Simulation summary

We ran PBEsol on rescaled r2SCAN geometries on (111) cleavage through a layer of substitutional Au on Ir sites in iridium (space group Fm-3m, cubic) (Au areal density 3.91 nm⁻², i.e. 1 per 4 in-plane primitive cells, uncharged cell, interlayer spacing 2.22 Å at the cut) (remark: not checked against measurements) and found that its change in the rigid work of separation per Au atom (from the pure crystal's) is -1.13 eV, its peak traction (in rigid separation, estimated at r2SCAN's peak opening) is 38.4 GPa and its relative change in the peak traction (from the pure crystal's, estimated at r2SCAN's peak opening) is -14.1 %.